Calculated properties

Calculations on Ru diffusion along the Si-terminated 3C-SiC(111)/Rh(111) coincidence interface (matched at 4:3 surface cells, rotated by 30°, SiC strained by 0.7% and 0.7%) with PBEsol (remark: the same calculation in r2SCAN missed its lab check; an idealized interface; not relaxed in its magnetic state) yield an activation energy in the easiest direction minus the bulk's of -0.66 eV and an activation energy in the easiest direction minus the bulk's, plus the segregation energy of -0.65 eV.
With RPBE, we obtain for Re diffusion along the Σ11 (113)[1-10] symmetric tilt grain boundary in fcc Rh (remark: the same calculation in r2SCAN missed its lab check; not relaxed in its magnetic state) an activation energy in the easiest direction minus the bulk's of -1.56 eV and an activation energy in the easiest direction minus the bulk's, plus the segregation energy of -1.57 eV.
Calculations on Mg migration along the Σ5 (210)[001] symmetric tilt grain boundary in fcc Cu with RPBE (remark: the same calculation in r2SCAN missed its lab check; may depend on the cell's width) yield an activation energy in the easiest direction minus the bulk's of -0.41 eV and an activation energy in the easiest direction minus the bulk's, plus the segregation energy of -1.01 eV.
With PBEsol, we obtain for Mo grain-boundary diffusion in the (11-23)[1-100] symmetric tilt GB of HCP Ru (remark: the same calculation in r2SCAN missed its lab check; may depend on the cell's width) an activation energy in the easiest direction minus the bulk's of -2.71 eV and an activation energy in the easiest direction minus the bulk's, plus the segregation energy of -3.09 eV.